Calculated properties

| Compound | Case | Functional | Remark | ⁶⁷Zn NQCC (C_Q) [MHz] | EFG tensor asymmetry |
|---|---|---|---|---|---|
| amorphous 4:2:3 indium-gallium-zinc oxide | Zn atom (bonded to 5 O at 1.97 to 2.50 Å), defect-free, melt-quenched sample 6 | DFT-r2SCAN | such values missed their lab check; a learned potential made the glass | 31.2 | 0.44 |
| amorphous In-Ga-Zn oxide (In:Ga:Zn = 1:1:2) | Zn atom (neighbours O at 1.88, 1.88 and 1.97 Å; nearest metal Zn at 2.84 Å; 2.76 Å from the defect) at an O vacancy (charge +2; the missing O was bonded to 1 In and 3 Zn; nearest metals In at 2.1 Å, Zn at 2.3 Å, Zn at 2.5 Å, Zn at 2.8 Å and Ga at 3.4 Å) | HSE06 on r2SCAN geometries | such values missed their lab check; a learned potential made the glass | 54.9 | 0.18 |